Calculated properties

When a substitutional lithium impurity at the palladium site (Li_{Pd}) in intermetallic Sr2Pd (I4/mmm) (1-in-9 replacement) is calculated with PET-OMAD-S (machine-learned potential), the substitutional energy is 1.24 eV. We ran DFT-HSE06 on a substitutional silicon impurity at the gallium site (Si_{Ga}) (site 1 of 2) in In3Ga2AlN6 (indium gallium aluminum nitride) (R3) (1-in-4 replacement) and found that its calculated largest gap near EF is 1.280 eV and its calculated ε(lowest unoccupied) − ε(highest occupied) is 0.000 eV.